r²SCAN+rVV10 gives C18H20O2 in P-1 a hole effective mass m_h* at 10° from the b* axis of 3.4 m_0 and a hole effective mass at 5° from [101] of 10 m_0.

r²SCAN+U predicts that trirutile-type Li2MoF6 in #136 has an in-plane (ab) hole effective mass of 13 m_0 and a hole effective mass along the c axis of 7.4 m_0.

DFT (r2SCAN) predicts that PrHo3S6 in P21/m has a hole effective mass at 3° from [10−1] of 0.35 m_0, an effective mass of holes in the b direction of 1.4 m_0 and a hole effective mass at 5° from [101] of 2.0 m_0.

r²SCAN+rVV10 gives K2Er2HfSe6 in C2/m an effective mass of holes in the b direction of 0.40 m_0, an a-axis hole effective mass of 0.46 m_0 and an effective mass of holes along c* of 9.0 m_0.

r²SCAN+U predicts that Ba2LaMoO6 in #14 has an effective hole mass along a direction tilted 4° from the normal to the a–b plane of 3.0 m_0, a hole effective mass at 4 degrees from the crystallographic a direction of 6.8 m_0 and an effective mass of holes in the b direction of 12 m_0.

r²SCAN+rVV10 predicts that Cs2Cd3Cl8 in #12 has an effective mass of holes in the b direction of 8.0 m_0 and a hole effective mass at 3° from the c axis of 15 m_0.

r²SCAN+rVV10 gives RbCaAs in P4/nmm an in-plane (ab) hole effective mass of 3.6 m_0 and a hole effective mass along the c axis of 2.5 m_0.

r²SCAN+rVV10 gives Ba2CuBr6 in #14 an effective hole mass along a direction tilted 2° from the normal to the a–b plane of 2.1 m_0, an effective mass of holes in the b direction of 6.9 m_0 and a hole effective mass at 2 degrees from the crystallographic a direction of 7.9 m_0.

r²SCAN+U+rVV10 gives rhombohedral CrCl3 in R-3 an in-plane (ab) hole effective mass of 2.6 m_0 and a hole effective mass along the c axis of 7.9 m_0.

r²SCAN+rVV10 predicts that KTl2AsCl6 in R-3 has an in-plane (ab) hole effective mass of 4.8 m_0 and a hole effective mass along the c axis of 2.2 m_0.

DFT (r2SCAN) gives K4TlY3O8 in #166 an in-plane (ab) hole effective mass of 1.7 m_0 and a hole effective mass along the c axis of 4.1 m_0.

DFT (r2SCAN) predicts that SrGa12O19 in P63mc has an in-plane (ab) hole effective mass of 1.9 m_0.

DFT (r2SCAN) gives GdYZn2As2O2 in #99 an in-plane (ab) hole effective mass of 0.29 m_0 and a hole effective mass along the c axis of 1.9 m_0.

r²SCAN+rVV10 predicts that NpIBr6 in #12 has a hole effective mass at 8° from the c axis of 4.9 m_0, an effective mass of holes in the b direction of 5.4 m_0 and a m_h* (8° from a*) of 31 m_0.

r²SCAN+U predicts that SrNiSi2O6 in #15 has a hole effective mass at 3° from the c axis of 4.2 m_0, an effective mass of holes in the b direction of 6.4 m_0 and a m_h* (3° from a*) of 34 m_0.

DFT (r2SCAN) predicts that SrYCuSe2S in #63 has an a-axis hole effective mass of 0.53 m_0, an effective mass of holes in the b direction of 1.3 m_0 and a hole effective mass along the c axis of 1.5 m_0.

r²SCAN+rVV10 gives Tl2HgCl2 in #63 a hole effective mass along the c axis of 0.28 m_0, an effective mass of holes in the b direction of 0.32 m_0 and an a-axis hole effective mass of 1.1 m_0.

r²SCAN+U predicts that CoPtSbO6 in P42nm has an in-plane (ab) hole effective mass of 3.1 m_0.

r²SCAN+rVV10 predicts that Fr2ScBr5 in #123 has an in-plane (ab) hole effective mass of 1.1 m_0.

r²SCAN+rVV10 predicts that BaPb4S5 in Immm has an effective mass of holes in the b direction of 0.21 m_0, an a-axis hole effective mass of 0.39 m_0 and a hole effective mass along the c axis of 0.48 m_0.

DFT (r2SCAN) predicts that Ce2Hf2O5S2 in I4/mmm has an in-plane (ab) hole effective mass of 2.9 m_0.

DFT (r2SCAN) gives Ag2AlBS4 in #82 an in-plane (ab) hole effective mass of 0.92 m_0 and a hole effective mass along the c axis of 2.3 m_0.

r²SCAN+rVV10 gives Rb2TlPaTe4 in #10 a m_h* (8° from a*) of 0.43 m_0, an effective mass of holes in the b direction of 0.77 m_0 and a hole effective mass at 8° from the c axis of 3.3 m_0.

DFT (r2SCAN) gives MgBe2Se3 in #9 an effective mass of holes along c* of 0.38 m_0, an a-axis hole effective mass of 1.5 m_0 and an effective mass of holes in the b direction of 1.8 m_0.

DFT (r2SCAN) predicts that Ti3SnO7 in #11 has an effective mass of holes in the b direction of 1.3 m_0 and an a-axis hole effective mass of 5.5 m_0.

r²SCAN+U predicts that Ca2TiVO6 in #11 has a hole effective mass at 7° from [10−1] of 3.1 m_0, an effective mass of holes in the b direction of 7.0 m_0 and a hole effective mass at 6° from [101] of 31 m_0.

r²SCAN+rVV10 predicts that C10H8CdCl2N2 in #50 has a hole effective mass along the c axis of 0.92 m_0, an a-axis hole effective mass of 12 m_0 and an effective mass of holes in the b direction of 19 m_0.

r²SCAN+rVV10 gives C8H18N2S in P-1 a hole effective mass at 14° from [111] of 16 m_0 and a hole effective mass m_h* at 18° from the b* axis of 30 m_0.

r²SCAN+rVV10 predicts that Cs5AlH8 in #82 has an in-plane (ab) hole effective mass of 12 m_0 and a hole effective mass along the c axis of 5.4 m_0.

DFT (r2SCAN) predicts that Pt3TeO8 in #186 has an in-plane (ab) hole effective mass of 3.0 m_0 and a hole effective mass along the c axis of 0.52 m_0.

r²SCAN+rVV10 gives PbTcO4Cl in #12 a hole effective mass at 8° from [101] of 2.1 m_0 and a m_h* perpendicular to that direction of 3.4 m_0.

r²SCAN+rVV10 predicts that Cs3H2I3 in #2 has a hole effective mass at 10 degrees from the crystallographic a direction of 1.1 m_0, a hole effective mass at 27° from [111] of 4.3 m_0 and a hole effective mass at 9° from [01−1] of 20 m_0.